Computed values

Mg4Cu2Zn intermetallic (space group R-3m), (0001)-oriented surface, 14.1-Å-thick slab by DFT-LDA (remark: doubtful: it includes the strain energy of another functional's geometry) -> surface energy 1.0 J/m²
Mg2HfGeO6 (space group R3) by HSE -> volume 10 Å³ per atom
CrB-type NbB, S_{B} center, site fraction 1/14 by GGA-PBEsol -> density of states within about 0.4 eV of the Fermi level 0.318 states/eV per atom
Rh3CuZn2 intermetallic (space group Cmmm), (010)-oriented surface, 18.9-Å-thick slab by r²SCAN+SOC -> density of states within about 0.2 eV of the Fermi level 1.108 states/eV per atom
InAl2NP2 (space group I-4m2), C_{N} center, site fraction 1/5 by r²SCAN0 -> theoretical widest gap near the Fermi level 1.978 eV, theoretical gap between filled and empty levels 1.978 eV, net spin moment of the cell 1 μB, largest spin moment on one atom 0.581 μB
Ta2NbMoCo2 intermetallic (space group Fmm2) by MACE-MPA-0 (machine-learned potential) -> volume 15 Å³ per atom
Fe3PtNi3 intermetallic (space group I4mm), (100)-oriented surface, 5.1-Å-thick slab by HSE (remark: doubtful: the cells may differ in a second way, such as a distortion that only some of them made, so their differences needn't come from the stated change) -> work function 4.3 eV
NiAu2Zn, (110) film, about 8 Å thick, with Cu for the outermost Au by r²SCAN -> density of states within about 0.2 eV of the Fermi level 0.575 states/eV per atom
Mg2LaPd2 intermetallic (space group I4/mmm) by r²SCAN -> density of states within about 0.2 eV of the Fermi level 0.446 states/eV per atom
Y3PtZn2 intermetallic (space group P-3m1), neutral v_{Y} center (8-fold site), 36-atom supercell by WC -> density of states within about 0.4 eV of the Fermi level 0.655 states/eV per atom
NbCo2Al3 intermetallic (space group P4/mmm), (110)-oriented surface, 6.0-Å-thick slab by r²SCAN -> work function 4.6 eV
TiCo2Ni3Al4 intermetallic (space group P4mm) by r²SCAN -> lattice constant a 2.832 Å, lattice constant c 14.78 Å
AgAl intermetallic (space group P4/mmm), (100)-oriented surface, 12.8-Å-thick slab by vdW-DF -> work function 4.0 eV
calcium copper oxide (Ca2Cu3O5) (space group Cmmm) by MS-PBEl -> theoretical band gap 0.0 eV
Ta6OsRu intermetallic (space group P4/mmm) by mBEEF -> reflectance at 589 nm 56.12 %, refractive index at 589 nm 3.442, extinction coefficient at 589 nm 3.413, refractive index at 193 nm 1.639, extinction coefficient at 193 nm 3.153
Y2Au3Zn4Al intermetallic (space group P-4m2), Ni_{Zn} center (site 3 of 3), site fraction 1/16 by HSE -> density of states within about 0.4 eV of the Fermi level 0.408 states/eV per atom
Cr2Rh3Zn intermetallic (space group P4/mmm), (110)-oriented surface, 4.2-Å-thick slab by GGA-PBEsol -> net moment 0.7 μB per atom
Sc3In2Ga2N7 (space group R3m) by PET-MAD-S 1.6 (machine-learned potential) -> energy of formation -1.0 eV per atom
rubidium calcium hydride (RbCaH3) (space group Pm-3m), Y_{Ca} center, 25% Y doping by AM05 (remark: doubtful: the moment doesn't fit the electron count, so bands are partly filled on this k-mesh) -> net spin moment of the cell 0.726 μB, largest spin moment on one atom 0.251 μB
potassium silver indium chloride (KAgInCl6) (space group C2), (100)-oriented surface, 13.8-Å-thick slab by HSE -> electron affinity 6.8 eV
Mg14ZrAl intermetallic (space group Amm2), Au_{Mg} center (site 5 of 7), site fraction 1/28 by HSE -> density of states within about 0.4 eV of the Fermi level 0.377 states/eV per atom
Rb2GeCl4Br2 (space group I4/mmm), S_{Cl} center, site fraction 1/16 by vdW-DF2 (remark: doubtful: it includes the strain energy of another functional's geometry) -> substitution energy 2.0 eV
ZnSiO3 (space group Pnma) by GGA-PBEsol -> bulk modulus 263 GPa [experiment: ZnSiO3 (ilmenite): bulk modulus = 216 GPa (K' assumed 4, static compression XRD)]
titanium tungsten silicide (TiWSi4) (space group C2/m) by DFT-LDA (remark: doubtful: it includes the strain energy of another functional's geometry) -> energy of formation -0.3 eV per atom
scandium titanium tantalum oxide (ScTiTaO6) (space group P42nm) by r²SCAN -> hole mass (harmonic mean over directions) 2.143 m_e
TaWMo3 intermetallic (space group I4mm), substitutional vanadium impurity at the tungsten site, site fraction 1/5 by r²SCAN -> lattice constant a 3.169 Å, lattice constant c 15.93 Å, mean distance from the doped site to its 8 nearest neighbours 2.725 Å, change in volume per atom -0.623 %
NbPdCu4 intermetallic (space group F-43m) by r²SCAN -> lattice constant a 6.764 Å
TaO2 (space group P21/c), (010) surface, 4.8 Å film by GGA-PBEsol -> electron affinity 4.4 eV
TiNb2Ru3 intermetallic (space group P-3m1), (10-10)-oriented surface, 15.2-Å-thick slab by r²SCAN+SOC (remark: doubtful: the cells may differ in a second way, such as a distortion that only some of them made, so their differences needn't come from the stated change) -> surface energy 2.3 J/m²
strontium tantalum fluoride (SrTaF7) (space group P21/m), (010)-oriented surface, 3.6-Å-thick slab by r²SCAN+rVV10+SOC -> ionization potential 9.2 eV
Zr4TiZn5 intermetallic (space group P4/mmm) by GGA-PBEsol -> elastic constant C44 79.87 GPa, Poisson's ratio (Hill average) 0.325, longitudinal speed of sound in a polycrystal 5.055 km/s, transverse speed of sound in a polycrystal 2.575 km/s, elastic Debye temperature 332.5 K
Zr3SiO (space group Cmcm), (100)-oriented surface, 7.0-Å-thick slab by optPBE-vdW -> density of states within about 0.2 eV of the Fermi level 0.769 states/eV per atom